anation of [Ga(H2O)6]³⁺ by NO2⁻ in aqueous medium to yield [Ga(NO2)(H2O)5]²⁺ and H2O, ligand, in any protonation state: nitrite | ωB97M-V/SMD//B3LYP-D4 with 12 explicit outer waters (remark: this method missed its lab check; the method's mean absolute error on like measurements is 1.8 log units) | log10 of the complex formation constant at 25 °C: 2.6 | standard molar Gibbs energy of reaction at 25 °C: -14.9 kJ mol⁻¹